DFT results

rhombohedral Ag2Sc3AsTe4 (R-3m); r²SCAN+rVV10; atomic volume 26.6 A^3/atom
orthorhombic LuSbPo3 (Pnma); hybrid DFT (HSE06); computed lowest direct bandgap 0.72 eV
triclinic YTiO3 (P1); r²SCAN+U; elastic shear modulus 65 GPa; Young's modulus E 170 GPa
orthorhombic AgIr3O8 (Cmmm); DFT (r2SCAN); mass per unit volume 10.17 g cm⁻³; energy relative to competing phases 40 meV per atom; atomization energy per atom 4.62 eV per atom; DOS at E_F 0.64 per eV per atom